Simulation summary

At the rev-vdW-DF2 level, the band of the antisymmetric stretch of H bonded to B and Ge (one mode per cell) at the reacting site after the step B2H6(g) → BH3* + BH3(g) (at two bonded surface atoms (bare Ge and bare Ge)) on Si(110) slab with H atoms on the remaining surface sites (1.3 nm² cell) (remark: the product may have lower forms) shows a wave number (harmonic) of 1289 cm-1. According to r2SCAN+rVV10, zinc blende GaN with Be on 16.7% of the cation sites and Si on 16.7% of the cation sites (stress-free, one quasi-random Ga32Be8Si8N48 cell) (remark: not checked against measurements) has an energy difference from the wurtzite phase, E − E_wurtzite of -16.9 meV per formula unit.